Calculated properties

- LuInH4F2 in I4/mmm: HSE energy of formation -1.17 eV per atom
- tetragonal NbRu5Ge4 in P4/mmm: GGA-PBEsol density of states within about 0.2 eV of the Fermi level 0.427 states/eV per atom